First-principles data

We ran LDA on polar Pca2₁ HfO2 with cation-site fractions of 12.5% Al and 12.5% Ta (σ = 0, Hf24Al4Ta4O64 SQS (one configuration), monodomain, direction 1 = longest axis, direction 3 = +P defined from the fluorite structure) (remark: not checked against measurements) and found that its thin-film piezoelectric coefficient d33,f along c, substrate-clamped is -3.89 pm/V.
When calcium-doped HfO2 in the polar Pca2_1 phase, Ca on 3.12% of cation sites with compensating V_O on 1.56% of O sites ((111) film, -2% biaxial strain, Hf31CaO63 SQS cell, single domain, axis 1 = long axis, axis 3 ∥ P (fluorite reference)) is calculated with r2SCAN+rVV10 (remark: not checked against measurements), the effective d33 of a film clamped by its substrate, along the film normal is -3.05 pm/V.
When In-substituted wurtzite GaN (33.3% cation-site substitution) ((0001) growth plane, +3% biaxial strain, one quasi-random Ga32In16N48 simulation cell, free of domain walls) is calculated with r2SCAN+rVV10 (remark: this method missed its lab check), the effective d33 of a film clamped by its substrate, along the film normal is 5.27 pm/V.
We ran r2SCAN on calcium-doped Hf0.5Zr0.5O2 in the polar Pca2_1 phase, Ca on 3.12% of cation sites with compensating V_O on 1.56% of O sites ((001) film, -1% biaxial strain, Zr16Hf15CaO63 SQS cell, single domain, axis 1 = long axis, axis 3 ∥ P (fluorite reference)) (remark: not checked against measurements) and found that its effective d33 of a film clamped by its substrate, along the film normal is -2.24 pm/V.
When GaN (wurtzite), Zn content 16.7% and Si content 16.7% of cation sites ((0001) growth plane, -2% biaxial strain, one quasi-random Ga32Zn8Si8N48 simulation cell, free of domain walls) is calculated with r2SCAN (remark: the same calculation in r2SCAN+rVV10 missed its lab check), the effective d33 of a film clamped by its substrate, along the film normal is 1.02 pm/V.
When wz-AlN (monodomain (0001) layer at a biaxial strain of -1%) is calculated with LDA (remark: not checked against measurements), the effective d33 of a film clamped by its substrate, along the film normal is 3.65 pm/V.
We ran LDA on Zr-substituted wurtzite Al0.75Sc0.25N (cation-site fraction 6.25%) with compensating cation vacancies (cation-site fraction 2.08%) ((0001) growth plane, -1% biaxial strain, one quasi-random Al32Sc12Zr3N48 simulation cell, free of domain walls) (remark: the same calculation in r2SCAN+rVV10 missed its lab check) and found that its effective d33 of a film clamped by its substrate, along the film normal is 12.68 pm/V.
We ran r2SCAN on polar orthorhombic (Pca21) Hf0.5Zr0.5O2 with Ce on 12.5% of the cation sites ((001) film at +2% biaxial strain, one quasi-random Hf14Zr14Ce4O64 cell, single domain, axis 1 the long one and 3 along the polarization as counted from fluorite) (remark: not checked against measurements) and found that its effective d33 of a film clamped by its substrate, along the film normal is -6.96 pm/V.
We ran r2SCAN on polar orthorhombic (Pca21) ZrO2 with Ce on 6.25% of the cation sites ((001) film, +3% biaxial strain, Zr30Ce2O64 SQS cell, single domain, axis 1 = long axis, axis 3 ∥ P (fluorite reference)) (remark: not checked against measurements) and found that its effective d33 of a film clamped by its substrate, along the film normal is -8.45 pm/V.
When strontium-doped HfO2 in the polar Pca2_1 phase, Sr on 3.12% of cation sites with compensating V_O on 1.56% of O sites ((001) film, -3% biaxial strain, Hf31SrO63 SQS cell, single domain, axis 1 = long axis, axis 3 ∥ P (fluorite reference)) is calculated with r2SCAN+rVV10 (remark: not checked against measurements; functionals disagree widely), the effective d33 of a film clamped by its substrate, along the film normal is -1.45 pm/V.
When yttrium-doped HfO2 in the polar Pca2_1 phase, Y on 6.25% of cation sites with compensating V_O on 1.56% of O sites ((001) film, 0% biaxial strain, Hf30Y2O63 SQS cell, single domain, axis 1 = long axis, axis 3 ∥ P (fluorite reference)) is calculated with r2SCAN (remark: not checked against measurements), the effective d33 of a film clamped by its substrate, along the film normal is -3.08 pm/V.
We ran PBEsol on polar orthorhombic (Pca21) ZrO2 with Ce on 12.5% of the cation sites ((001) film at +2% biaxial strain, one quasi-random Zr28Ce4O64 cell, single domain, axis 1 the long one and 3 along the polarization as counted from fluorite) (remark: not checked against measurements) and found that its effective d33 of a film clamped by its substrate, along the film normal is -7.37 pm/V.
When HfO2, polar orthorhombic phase (Pca21) ((001) thin film under 0% epitaxial strain, equal biaxial, single-domain, Cartesian 1 along the longest lattice vector, 3 along +P with fluorite as the zero of polarization) is calculated with LDA (remark: not checked against measurements), the effective d33 of a film clamped by its substrate, along the film normal is -3.64 pm/V.
We ran LDA on polar Pca2₁ ZrO2 with cation-site fractions of 6.25% Al and 6.25% Ta ((001) film, -2% biaxial strain, Zr28Al2Ta2O64 SQS cell, single domain, axis 1 = long axis, axis 3 ∥ P (fluorite reference)) (remark: not checked against measurements; functionals disagree widely) and found that its effective d33 of a film clamped by its substrate, along the film normal is -3.17 pm/V.
We ran r2SCAN+rVV10 on charge-compensated Al/Ge co-doped polar orthorhombic Hf0.5Zr0.5O2 (Pca2_1) with Al on 6.25% and Ge on 3.12% of cation sites and vacancies on 1.56% of O sites (σ = 0, Zr15Hf14Al2GeO63 SQS (one configuration), monodomain, direction 1 = longest axis, direction 3 = +P defined from the fluorite structure) (remark: not checked against measurements) and found that its thin-film piezoelectric coefficient d33,f along c, substrate-clamped is -4.80 pm/V.
We ran PBEsol on charge-compensated La/Ge co-doped polar orthorhombic ZrO2 (Pca2_1) with La on 6.25% and Ge on 3.12% of cation sites and vacancies on 1.56% of O sites (σ = 0, Zr29La2GeO63 SQS (one configuration), monodomain, direction 1 = longest axis, direction 3 = +P defined from the fluorite structure) (remark: not checked against measurements) and found that its thin-film piezoelectric coefficient d33,f along c, substrate-clamped is -3.02 pm/V.
We ran LDA on yttrium-doped ZrO2 in the polar Pca2_1 phase, Y on 6.25% of cation sites with compensating V_O on 1.56% of O sites ((111) film, -2% biaxial strain, Zr30Y2O63 SQS cell, single domain, axis 1 = long axis, axis 3 ∥ P (fluorite reference)) (remark: not checked against measurements) and found that its effective d33 of a film clamped by its substrate, along the film normal is -3.46 pm/V.
When polar Pca2₁ HfO2 with cation-site fractions of 6.25% Y and 6.25% Nb ((001) film, 0% biaxial strain, Hf28Y2Nb2O64 SQS cell, single domain, axis 1 = long axis, axis 3 ∥ P (fluorite reference)) is calculated with r2SCAN (remark: not checked against measurements), the effective d33 of a film clamped by its substrate, along the film normal is -3.42 pm/V.
When La-substituted wurtzite GaN (16.7% cation-site substitution) ((0001) growth plane, -1% biaxial strain, one quasi-random Ga40La8N48 simulation cell, free of domain walls) is calculated with LDA (remark: the same calculation in r2SCAN+rVV10 missed its lab check), the effective d33 of a film clamped by its substrate, along the film normal is 3.00 pm/V.
When wurtzite AlN with Mg on 8.33% of the cation sites and Ti on 8.33% of the cation sites ((0001) film at -2% biaxial strain, one quasi-random Al40Mg4Ti4N48 cell, single domain) is calculated with PBEsol (remark: the same calculation in r2SCAN+rVV10 missed its lab check), the effective d33 of a film clamped by its substrate, along the film normal is 4.26 pm/V.
We ran r2SCAN+rVV10 on AlN (wurtzite), Ca content 8.33% and Hf content 8.33% of cation sites ((0001) growth plane, +2% biaxial strain, one quasi-random Al40Ca4Hf4N48 simulation cell, free of domain walls) (remark: this method missed its lab check) and found that its effective d33 of a film clamped by its substrate, along the film normal is 9.20 pm/V.
When GaN (wurtzite), Mg content 8.33% and Si content 8.33% of cation sites ((0001) growth plane, 0% biaxial strain, one quasi-random Ga40Mg4Si4N48 simulation cell, free of domain walls) is calculated with PBEsol (remark: the same calculation in r2SCAN+rVV10 missed its lab check), the effective d33 of a film clamped by its substrate, along the film normal is 2.18 pm/V.
We ran r2SCAN on gallium-doped Hf0.5Zr0.5O2 in the polar Pca2_1 phase, Ga on 6.25% of cation sites with compensating V_O on 1.56% of O sites ((001) film, -1% biaxial strain, Hf15Zr15Ga2O63 SQS cell, single domain, axis 1 = long axis, axis 3 ∥ P (fluorite reference)) (remark: not checked against measurements) and found that its effective d33 of a film clamped by its substrate, along the film normal is -1.89 pm/V.
When polar Pca2₁ ZrO2 with cation-site fractions of 6.25% La and 6.25% Ta ((001) film, 0% biaxial strain, Zr28La2Ta2O64 SQS cell, single domain, axis 1 = long axis, axis 3 ∥ P (fluorite reference)) is calculated with LDA (remark: not checked against measurements), the effective d33 of a film clamped by its substrate, along the film normal is -5.71 pm/V.